the Nb-Ru compound Nb13Ru3 (Amm2) was studied in r2SCAN, where its avg. Bader charge (Nb) equals 0.28 e and its avg. Bader charge (Ru) equals -1.22 e.